First-principles data

amorphous HfO2 with 6.7 F per nm², etch step *HfF5 + *O + HF(g) + H2O(g) → *HfF5-F + *O-H + H2O(g) (HF splitting its H-F bond over HfF5 and O, with H2O as the proton's relay), at a site where one Hf atom starts bonded to F at 1.89, F at 2.06, F at 2.09, F at 2.15, F at 2.16, O at 1.96 Å, 1.19 nm² cell by r²SCAN+rVV10 (remark: one patch of a glass that a learned potential made; one site of one small amorphous model; the saddle may be that of another motion; the surface is metastable, as it has a lower form) -> Hf-F distance at the transition state (a bond that the reaction forms) 2.28 Å, O-H distance at the transition state (a bond that the reaction forms, shorter of two) 1.49 Å, O-H distance at the transition state (a bond that the reaction forms, longer of two) 2.45 Å, F-H distance at the transition state (a bond that the reaction breaks) 0.99 Å, O-H distance at the transition state (a bond that the reaction breaks) 0.97 Å, lower bound on the transition state's imaginary frequency 101 cm-1